formula, case, theory, remark, stiffness matrix element C44 [GPa], stiffness matrix element C55 [GPa], stiffness matrix element C66 [GPa]
polar orthorhombic (Pca21) ZrO₂ with Ge on 6.25% of the cation sites, "stress-free, one quasi-random Zr30Ge2O64 cell, single domain, axis 1 the long one and 3 along the polarization as counted from fluorite", DFT-LDA, not checked against measurements, 78, 74, 111
polar orthorhombic (Pca21) Hf₀.₅Zr₀.₅O₂ with Ti on 6.25% of the cation sites, "(001) film at -2% biaxial strain, one quasi-random Hf15Zr15Ti2O64 cell, single domain, axis 1 the long one and 3 along the polarization as counted from fluorite", r2SCAN meta-GGA, not checked against measurements, 93, 97, 146
"strontium-doped HfO₂ in the polar Pca2_1 phase, Sr on 3.12% of cation sites with compensating V_O on 1.56% of O sites", "(111) film at 0% biaxial strain, one quasi-random Hf31SrO63 cell, single domain, axis 1 the long one and 3 along the polarization as counted from fluorite", r2SCAN+rVV10, not checked against measurements, 95, 91, 127
"zinc-doped ZrO₂ in the polar Pca2_1 phase, Zn on 3.12% of cation sites with compensating V_O on 1.56% of O sites", "(111) film at -2% biaxial strain, one quasi-random Zr31ZnO63 cell, single domain, axis 1 the long one and 3 along the polarization as counted from fluorite", DFT (PBEsol), not checked against measurements, 77, 82, 115